We ran optB86b-vdW on a sheet of α-SnO (P4/nmm) (4 layers) and found that its ionization potential is 4.38 eV. Experiment gives SnO (P4/nmm) an ionisation energy of 4.65 eV (film, p-type, measured in air, photoelectron spectroscopy in air).
When a 2D form of HfSSe (Cm) (1L) is calculated with DFT-PBE, the ionization potential is 5.94 eV.
We ran DFT (LDA) on the (11-20) surface of In2AlAs3 (P3m1) (4.3 Å film) and found that its ionization potential is 5.51 eV.
When a 2D form of PtSSe (P3m1) (1L) is calculated with rev-vdW-DF2 (remark: doubtful), the ionization potential is 5.83 eV.